First-principles data

Within rev-vdW-DF2, surface-bound Al(N(CH3)2)F2 on RuAl (110), Al/Ru-terminated is found to have a d_min(Al–Ru), adsorbate Al to surface Ru of 2.55 Å, a minimum Al-Al bond length between adsorbate and surface of 2.76 Å, a d_min(N–Ru), adsorbate N to surface Ru of 2.22 Å, a d_min(F–Al), adsorbate F to surface Al of 1.98 Å, an adsorbate Al–N bond length of 1.91 Å and an adsorbate C–N bond length of 1.48 Å.